## MgY2SiN4 (I-42m, #121)
MACE-MPA-0 (machine-learned potential) results
B0: 118 GPa